DFT results

According to DFT-r2SCAN, CCe<sub>2</sub>Sc<sub>2</sub>Si<sub>2</sub> in I4/mmm has a n(Ce 5d) per atom summed over filled states of 2.0, a n(Ce 4f) per atom summed over filled states of 1.2, a mean energy of the filled cerium 4f states measured from the Fermi level of -0.26 eV, a n(Sc 3d) per atom summed over filled states of 1.7, a n(Si 3p) per atom summed over filled states of 3.2 and a mean energy of the filled silicon 3p states measured from the Fermi level of -1.72 eV.
According to r2SCAN+U, β-cobalt oxide hydroxide has a hole effective mass in the ab plane of 3.0 m_e and a c-axis hole effective mass of 2.7 m_e.
At the r2SCAN+U level, La<sub>2</sub>NiO<sub>6</sub>Sn in R-3 shows a V<sub>zz</sub>(La) of 14.7 ×10²¹ V/m², a η<sub>Q</sub>(La) of 0.00, an unsigned quadrupole coupling constant (QCC) of La of 73.2 MHz, a frequency of the uppermost La NQR line of 15.7 MHz, a V<sub>zz</sub>(Ni) of 0.104 ×10²¹ V/m² and a η<sub>Q</sub>(Ni) of 0.27.
At the r2SCAN+rVV10 level, CH6N8O5 in P21/m shows a CBM effective mass of 27.00 m_e.
According to DFT-r2SCAN, Pr3Si2S8Cl in C2/c has a formation energy from the elements of -1.8 eV atom⁻¹.
At the DFT-r2SCAN level, the 237Np Mössbauer spectrum of InNp<sub>2</sub>Pd<sub>2</sub> in P4/mbm shows a chemical isomer shift of neptunium with respect to NpAl<sub>2</sub> of 3 mm/s.
At the DFT-r2SCAN level, B<sub>3</sub>FeHf in Cmcm shows a computed band gap of 0.0 eV.
At the DFT-r2SCAN level, AgErS<sub>2</sub> in I4<sub>1</sub>md shows a m*<sub>DOS</sub> (electrons) of 0.29 m_e, a N<sub>C</sub> (300 K) of 3.9e+18 per cm³, an energy difference between the first and second conduction bands of 0.29 eV, a m<sub>h</sub> of 0.60 m_e, a hole density-of-states effective mass of 2.0 m_e and an effective DOS N<sub>v</sub> (T = 300 K) of 6.9e+19 per cm³.
According to DFT-r2SCAN, Cs<sub>2</sub>O<sub>12</sub>Pu<sub>3</sub>Ru in C2/m has a ruthenium site moment of 1.39 μ_B.
At the DFT-r2SCAN level, CN<sub>2</sub>Zr<sub>3</sub> in P-3m1 shows a n(Zr 4d) per atom summed over filled states of 2.5, a mean energy of the filled zirconium 4d states measured from the Fermi level of -4.14 eV, a n(C 2p) per atom summed over filled states of 3.3, a mean energy of the filled carbon 2p states measured from the Fermi level of -3.45 eV, a n(N 2p) per atom summed over filled states of 4.2 and a mean energy of the filled nitrogen 2p states measured from the Fermi level of -5.10 eV.
At the r2SCAN+U shifted to the HSE06 gap level, B<sub>2</sub>Ni<sub>4</sub>O<sub>25</sub>S<sub>6</sub> in P-3 shows a long-wavelength index of refraction of 1.67, an optical permittivity ε<sub>opt</sub> of 2.79, a refractive index at 589 nm of 1.69, a long-wavelength birefringence of 0.030, a birefringence (λ = 589 nm) of 0.031 and an Abbe's number of 66.
At the DFT-r2SCAN level, Cs2ZnF4 in I4/mmm shows an atomic volume of 19 Å³ per atom.
At the DFT-HSE06 level, C<sub>8</sub>H<sub>14</sub>MgN<sub>4</sub>O<sub>8</sub> in P2<sub>1</sub>/c shows a computed lowest direct bandgap of 5.06 eV and a computed band gap with SOC of 5.00 eV.
According to DFT-r2SCAN, CuNi in I4<sub>1</sub>/amd has a mean combined spin moment of each Ni atom and the polarization it induces of 0.50 μ_B.
At the DFT-r2SCAN level, CuNi<sub>2</sub>Sc<sub>3</sub> in P4/mmm shows a reflectivity (450 nm) of 34 %, a reflectivity (550 nm) of 33 %, a reflectivity (633 nm) of 38 % and a reflectivity (650 nm) of 41 %.
At the DFT-r2SCAN level, Au<sub>5</sub>Cu<sub>5</sub>Zn<sub>2</sub> in C2/m shows a mean Bader atomic volume of copper of 11.6 Å³, a mean Bader atomic volume of gold of 18.5 Å³ and a mean Bader atomic volume of zinc of 11.3 Å³.
At the r2SCAN+SOC level, MnRhRuSb in F-43m shows a spin magnetisation of 0.96 T.
At the DFT-r2SCAN level, CuNi<sub>8</sub>Pd<sub>6</sub> in P-1 shows a density of electronic states at ε<sub>F</sub> of 0.87 per eV per atom.
According to r2SCAN+rVV10, C<sub>6</sub>H<sub>15</sub>N<sub>3</sub>O<sub>7</sub> in C2/c has a closest H–N contact distance of 1.03 Å, a closest C–H contact distance of 1.09 Å, a closest H–O contact distance of 1.21 Å, a closest C–O contact distance of 1.23 Å and a closest O–N contact distance of 1.25 Å.
At the DFT-r2SCAN level, Ga<sub>2</sub>La<sub>2</sub>Si in C2/m shows an average interband contribution to Im(ε) in the 800–2500 nm range of 27.
At the r2SCAN+rVV10 level, Y4As3 in R-3m shows an Y 4d PDOS at E<sub>F</sub> (states/eV/Y atom) of 0.68, an As 4s PDOS at E<sub>F</sub> (states/eV/As atom) of 0.002 and an As 4p PDOS at E<sub>F</sub> (states/eV/As atom) of 0.049.
At the DFT-r2SCAN level, CeMg<sub>4</sub>N<sub>4</sub> in C2/m shows an electron effective mass along the b axis of 4.8 m_e, an electron effective mass in a direction tilted 4 degrees from the perpendicular to the ab plane of 8.7 m_e and a conduction-band effective mass at 4° from the a axis of 14 m_e.
According to r2SCAN+rVV10, S<sub>12</sub>Sb<sub>5</sub>Ta<sub>2</sub> in C2/m has a formation energy from the elements of -0.5 eV atom⁻¹.
According to DFT-r2SCAN, SrRh2Sn in P63/mmc has a n(Rh 4d) per atom summed over filled states of 8.7, a mean energy of the filled rhodium 4d states measured from the Fermi level of -1.76 eV, a n(Sn 5s) per atom summed over filled states of 1.4, a mean energy of the filled tin 5s states measured from the Fermi level of -7.90 eV, a n(Sn 5p) per atom summed over filled states of 2.8 and a mean energy of the filled tin 5p states measured from the Fermi level of -3.00 eV.
According to DFT-r2SCAN, NaAgGeF6 in P-31c has an E<sub>hull</sub> of 17 meV atom⁻¹, an energy of cohesion of 3.93 eV atom⁻¹ and a crystallographic density D<sub>x</sub> of 4.19 g/cm^3.
At the DFT-r2SCAN level, Mn<sub>4</sub>Pt<sub>15</sub>Ta in P4/mmm shows a mean Bader atomic volume of tantalum of 11.4 Å³, a mean Bader atomic volume of manganese of 9.7 Å³ and a mean Bader atomic volume of platinum of 16.8 Å³.
According to DFT-r2SCAN, C<sub>3</sub>NTi<sub>8</sub> in P6<sub>3</sub>mc has a density of electronic states at ε<sub>F</sub> of 0.58 per eV per atom.
At the r2SCAN+U level, CoCuF<sub>6</sub>K<sub>2</sub> in P4/mmm shows an average K Bader charge of 0.90 e, an average Cu Bader charge of 1.38 e, an average Co Bader charge of 1.56 e and an average F Bader charge of -0.79 e.
According to DFT-r2SCAN, Li<sub>14</sub>O<sub>14</sub>Rb<sub>2</sub>Sn<sub>3</sub> in Immm has a formation energy from the elements of -2.0 eV atom⁻¹.
At the DFT-r2SCAN level, ZnPt2AuO6 in Cmmm shows a Zn 3d PDOS at E<sub>F</sub> (states/eV/Zn atom) of 0.004, a Pt 5d PDOS at E<sub>F</sub> (states/eV/Pt atom) of 0.54, an Au 5d PDOS at E<sub>F</sub> (states/eV/Au atom) of 0.25 and an O 2p PDOS at E<sub>F</sub> (states/eV/O atom) of 0.14.
At the r2SCAN shifted to the HSE06 gap level, F<sub>6</sub>IrLiPd in P-31c shows a long-wavelength index of refraction of 2.00, an optical permittivity ε<sub>opt</sub> of 3.99, a refractive index at 589 nm of 2.44, a long-wavelength birefringence of 0.039, a birefringence (λ = 589 nm) of 0.113 and a photon energy hν at the 1 per micron onset of direct absorption of 2.54 eV.
At the DFT-r2SCAN level, AuGa<sub>2</sub>Ni<sub>3</sub> in P4/mmm shows a bandwidth of hyperbolic dispersion of 0.00 eV and an average interband contribution to Im(ε) in the 800–2500 nm range of 27.